First-principles data

At the r²SCAN level, Lu2HfO5 (space group Cmcm) shows a ρ_calc of 8.524 g cm⁻³, a nearest-neighbor distance averaged over all atoms of 2.094 angstrom, an a-axis length of 4.045 angstrom, a length of lattice vector b of 10.93 angstrom, a c lattice constant of 10.73 angstrom and a mean distance between the lutetium site and the 6 closest atoms of 2.226 angstrom.
According to r²SCAN, Ti3WZn2 (space group No. 123) has a ρ_calc of 8.110 g cm⁻³, a nearest-neighbor distance averaged over all atoms of 2.718 angstrom, an a-axis length of 3.189 angstrom, a c lattice constant of 9.228 angstrom and a mean distance between the zinc site and the 14 closest atoms of 2.920 angstrom.
At the r²SCAN level, GeSn6C (space group No. 156) shows a ρ_calc of 5.776 g cm⁻³, a nearest-neighbor distance averaged over all atoms of 2.544 angstrom, an a-axis length of 4.280 angstrom, a c lattice constant of 14.45 angstrom and an average distance from the Sn site to the atoms in its nearest-neighbour shell of 2.692 angstrom.
At the r²SCAN level, In6GaN2As5 (space group No. 160) shows a ρ_calc of 5.735 g cm⁻³, a nearest-neighbor distance averaged over all atoms of 2.419 angstrom, an a-axis length of 4.065 angstrom, a c lattice constant of 70.47 angstrom and a mean distance between the nitrogen site and the 4 closest atoms of 2.338 angstrom.
At the HSE06 level, antifluorite magnesium silicide (+3% isotropic strain within the (110) plane) shows a ρ_calc of 1.908 g cm⁻³, a nearest-neighbor distance averaged over all atoms of 2.756 angstrom, a d_min(Si–first shell) of 2.756 angstrom, a distance from Si to its farthest first-shell neighbor of 2.822 angstrom and a lattice strain Δd/d0 of the (110) planes of -1.146 %. In the lab, unstrained Mg2Si (cubic, Fm-3m) shows a density of 1.94 g/cm³ (298 K).
At the r²SCAN level, In2Al4P5Bi (space group No. 156) shows a ρ_calc of 4.057 g cm⁻³, a nearest-neighbor distance averaged over all atoms of 2.428 angstrom, an a-axis length of 4.069 angstrom, a c lattice constant of 20.02 angstrom and a mean distance between the bismuth site and the 4 closest atoms of 2.684 angstrom.
At the HSE06 level, LuAuO2 (space group No. 166) shows a ρ_calc of 10.55 g cm⁻³ and an a-axis length of 3.480 angstrom.
According to r²SCAN, Y2AgSn (space group No. 38) has a ρ_calc of 6.311 g cm⁻³, a nearest-neighbor distance averaged over all atoms of 3.016 angstrom, an a-axis length of 4.448 angstrom, a length of lattice vector b of 4.224 angstrom, a c lattice constant of 11.33 angstrom and a mean distance between the tin site and the 9 closest atoms of 3.121 angstrom.
According to PBEsol, Mn2GeTe4 (space group No. 121) has a ρ_calc of 5.551 g cm⁻³, a nearest-neighbor distance averaged over all atoms of 2.626 angstrom, an a-axis length of 5.884 angstrom, a c lattice constant of 11.97 angstrom and a mean distance between the tellurium site and the 3 closest atoms of 2.627 angstrom.
According to r²SCAN, HfTe (space group No. 109) has a ρ_calc of 10.81 g cm⁻³, a nearest-neighbor distance averaged over all atoms of 2.891 angstrom, an a-axis length of 3.789 angstrom, a c lattice constant of 13.10 angstrom and a mean distance between the tellurium site and the 6 closest atoms of 2.892 angstrom.
According to r²SCAN, K3RbBeAs2 (space group R3m) has a ρ_calc of 2.424 g cm⁻³, a nearest-neighbor distance averaged over all atoms of 2.819 angstrom, an a-axis length of 5.768 angstrom, a c lattice constant of 25.79 angstrom and an average distance from the As site to the atoms in its nearest-neighbour shell of 2.072 angstrom.
According to r²SCAN, Ca3HfZr2Sb6 (space group No. 8) has a ρ_calc of 5.856 g cm⁻³, a nearest-neighbor distance averaged over all atoms of 2.986 angstrom, an a-axis length of 7.301 angstrom, a length of lattice vector b of 12.64 angstrom, a c lattice constant of 7.834 angstrom and a conventional-cell β of 108.1 degrees.